First-principles data

Task: estimate the harmonic transition-state theory on r2SCAN+rVV10//rev-vdW-DF2 result for the surface reaction SiH₂OH_ads → SiH₂_ads + OH_ads on tetragonal WSi₂(112), Si termination (remark: the same calculation in rev-vdW-DF2 missed its lab check on barriers).
Answer: log10 of the forward rate constant in s⁻¹ (200 °C) 11.7, log10 of the forward rate constant in s⁻¹ (300 °C) 11.9, log10 of the forward rate constant in s⁻¹ (400 °C) 12.0 and log10 of the backward rate constant in s⁻¹ (300 °C, per site at unit coverages) 7.6

Task: estimate the harmonic transition-state theory on optB88-vdW//rev-vdW-DF2 result for the reaction AlH2(N(CH3)2)* → AlH2* + N(CH3)2* on Al-terminated γ-TiAl(110) (remark: the same calculation in rev-vdW-DF2 missed its lab check on barriers).
Answer: log10 of the forward rate constant in s⁻¹ (200 °C) 4.7, log10 of the forward rate constant in s⁻¹ (300 °C) 6.2, log10 of the forward rate constant in s⁻¹ (400 °C) 7.3, log10 of the backward rate constant in s⁻¹ (300 °C, per site at unit coverages) 8.8 and log10 of the reaction probability per collision from the gas (300 °C) 0.0

Task: estimate the harmonic transition-state theory on optB88-vdW//rev-vdW-DF2 result for the surface reaction SiH₂N(CH₃)₂_ads → N(CH₃)₂_ads + SiH₂_ads on NbSi₂(101̄2), Si termination (remark: the same calculation in rev-vdW-DF2 missed its lab check on barriers; the barrier may be too low, as DFT didn't follow the whole path).
Answer: log10 of the forward rate constant in s⁻¹ (200 °C) 8.3, log10 of the forward rate constant in s⁻¹ (300 °C) 9.1, log10 of the forward rate constant in s⁻¹ (400 °C) 9.7 and log10 of the backward rate constant in s⁻¹ (300 °C, per site at unit coverages) 8.2

Q: What does harmonic transition-state theory on RPBE//rev-vdW-DF2 give for the reaction SiH2I* → SiH2* + I* on Si-terminated Mo3Si(110)?
A: The log10 of the forward rate constant in s⁻¹ (200 °C) is 10.4, the log10 of the forward rate constant in s⁻¹ (300 °C) is 10.8, the log10 of the forward rate constant in s⁻¹ (400 °C) is 11.1 and the log10 of the backward rate constant in s⁻¹ (300 °C, per site at unit coverages) is 7.6.

Task: estimate the harmonic transition-state theory on rev-vdW-DF2 result for the elementary step cyclo[CH(SiI₃)CHCHCHCH]* → cyclo[CH(SiI₂)CHCHCHCH]* + I* over Si-terminated PtSi(011) (lattice parameters b < a < c) (remark: this method missed its lab check on barriers).
Answer: log10 of the forward rate constant in s⁻¹ (200 °C) 7.0, log10 of the forward rate constant in s⁻¹ (300 °C) 8.1, log10 of the forward rate constant in s⁻¹ (400 °C) 8.8, log10 of the backward rate constant in s⁻¹ (300 °C, per site at unit coverages) -2.7 and log10 of the reaction probability per collision from the gas (300 °C) 0.0

Q: What does harmonic transition-state theory on r2SCAN+rVV10//rev-vdW-DF2 give for the splitting of surface-bound SiH into hydrogen and silicon adatoms on the (110) face of molybdenum precovered with 10.7 fluorine atoms per square nanometer (1.12 nm² cell) (remark: the same calculation in rev-vdW-DF2 missed its lab check on clean surfaces' barriers; the layer rearranges into a higher form than its reference, and a lower one may exist; the layer has a lower arrangement that the search missed; the saddle is mainly another motion than the bond's breaking)?
A: The log10 of the forward rate constant in s⁻¹ (200 °C) is 10.4, the log10 of the forward rate constant in s⁻¹ (300 °C) is 10.8, the log10 of the forward rate constant in s⁻¹ (400 °C) is 11.2 and the log10 of the backward rate constant in s⁻¹ (300 °C, per site at unit coverages) is 9.9.

Q: What does harmonic transition-state theory on rev-vdW-DF2 give for the dissociation AlI* → Al* + I* on Al/Ni-terminated NiAl(110) (remark: this method missed its lab check on barriers)?
A: The log10 of the forward rate constant in s⁻¹ (200 °C) is 5.7, the log10 of the forward rate constant in s⁻¹ (300 °C) is 6.9, the log10 of the forward rate constant in s⁻¹ (400 °C) is 7.7, the log10 of the backward rate constant in s⁻¹ (300 °C, per site at unit coverages) is 10.9 and the log10 of the reaction probability per collision from the gas (300 °C) is 0.0.

Q: What does harmonic transition-state theory on rev-vdW-DF2 give for the reaction SiH3SiH2SiH2* → SiH3SiH2* + SiH2* on Si-terminated MnP-type RhSi(011) (axes b < a < c) (remark: this method missed its lab check on barriers; the saddle has no imaginary mode on a rigid slab)?
A: The log10 of the forward rate constant in s⁻¹ (200 °C) is 7.6, the log10 of the forward rate constant in s⁻¹ (300 °C) is 8.6 and the log10 of the forward rate constant in s⁻¹ (400 °C) is 9.3.

Task: estimate the harmonic transition-state theory on rev-vdW-DF2 result for the reaction Si3H8* → SiH3SiH2* + SiH3* on Si-terminated TiSi(210) (axes b < c < a) (remark: this method missed its lab check on barriers; an adsorbate has partly split; it probably has a faster way to split).
Answer: log10 of the forward rate constant in s⁻¹ (200 °C) 11.2, log10 of the forward rate constant in s⁻¹ (300 °C) 11.5 and log10 of the forward rate constant in s⁻¹ (400 °C) 11.7

Q: What does harmonic transition-state theory on RPBE//rev-vdW-DF2 give for the reaction HfCpN* → HfN* + (Cp)* on Hf/N-terminated HfN(100) (remark: the program warned about an electronic state; DFT didn't follow the whole path)?
A: The log10 of the forward rate constant in s⁻¹ (200 °C) is -0.3, the log10 of the forward rate constant in s⁻¹ (300 °C) is 1.9, the log10 of the forward rate constant in s⁻¹ (400 °C) is 3.5 and the log10 of the backward rate constant in s⁻¹ (300 °C, per site at unit coverages) is 7.9.

Q: What does harmonic transition-state theory on RPBE//rev-vdW-DF2 give for the reaction Ir(acac)(CO)2* + O* → Ir(acac)(CO)* + CO2* on Ir(111) (acac: acetylacetonate) (remark: the saddle is only one stage's, and another may be higher; DFT didn't follow the whole path)?
A: The log10 of the forward rate constant in s⁻¹ (200 °C, per site at unit coverages) is -9.9, the log10 of the forward rate constant in s⁻¹ (300 °C, per site at unit coverages) is -6.1, the log10 of the forward rate constant in s⁻¹ (400 °C, per site at unit coverages) is -3.4 and the log10 of the backward rate constant in s⁻¹ (300 °C, per site at unit coverages) is -8.4.

Task: estimate the harmonic transition-state theory on RPBE//rev-vdW-DF2 result for the surface reaction N₂_ads → 2 N_ads at the Al/Co-terminated (110) surface of CoAl.
Answer: log10 of the forward rate constant in s⁻¹ (200 °C) -14.3, log10 of the forward rate constant in s⁻¹ (300 °C) -9.7, log10 of the forward rate constant in s⁻¹ (400 °C) -6.4, log10 of the backward rate constant in s⁻¹ (300 °C, per site at unit coverages) -7.7 and log10 of the reaction probability per collision from the gas (300 °C) -21.4